{"compound": "second transition state in the aqueous cleavage of the Ti-O bond of TiF3-OSi(OH)3 (a cluster model of a silicate of Ti) by F⁻", "system": "3 further explicit waters, etchant at 1 mol/L, a path on which the metal first binds the new group; at this point: Ti-O breaks", "method": "ωB97M-V/SMD//B3LYP-D4", "remark": "the vibrations don't confirm a saddle", "net atomic charge of the titanium centre from intrinsic atomic orbitals [e]": 1.63, "leaving-oxygen IAO charge [e]": -0.94}